With ωB97X-D3(BJ), we obtain for the pre-reaction complex in the gas-phase reaction of Al(CH3)3 with cyclo[OSiH2OSiH2] to give Al(OSiH2OSiH2CH3)(CH3)2 (singlet; second reactant: a molecular model of a siloxane ring of two Si; surface modeled: silica) a d(Si–C) for the bond formed by the reaction of 3.15 Å and a MBO of the Si–C bond that forms in the reaction of 0.07.